Calculated properties

the aqueous cleavage of the Ge-H bond of GeH2(GeH3)-H (a cluster model of germanium) by HF with H3O⁺, 3 further explicit waters, etchant at 1 mol/L, its parts already together, direct path with no adduct
functional: r2SCAN-D4/SMD//B3LYP-D4
remark: this method missed its lab check; ωB97M-V's barriers for Ge and SiGe are far above those from measured etch rates
effective activation Gibbs energy at 25 °C (maximum rise above the lowest preceding minimum, reactants included): 121.7 kJ/mol
log₁₀(k_TST/s⁻¹) per bond (25 °C, [preassociated etchant] = 1 M): -8.5